Calculated properties

## B at the Σ3 CSL twist boundary on the (110) plane of bcc W, interstitial, 2.35 solute atoms per nm²
DFT-r2SCAN results
shortest B–W interatomic distance: 2.07 angstrom
boron solute charge by Bader partitioning: -1.30 e
normal expansion relative to the clean grain boundary: 0.13 angstrom